Computed values

Ta14UPtAg16O48 (R-3, #148) by r²SCANh → volume 12.1 Å³ per atom
calcium metaborate (Pbcn, #60) by HSE06 → theoretical band gap 7.15 eV